Simulation summary

DFT-r2SCAN predicts that the (112) surface of Mg5SeS4 (I4/mmm) has a surface energy of 0.5 J/m^2.
DFT-r2SCAN gives a MoAl5(10-10) slab (P6322, No. 182) a surface energy of 1.7 J/m^2.
DFT-r2SCAN predicts that a CsK2P(100) slab (Fm-3m, No. 225) (remark: may be polar) has a surface energy of 0.5 J/m^2.
DFT-r2SCAN gives the (100) surface of BeB9O13(OH)3 (P1) a surface energy of 0.4 J/m^2.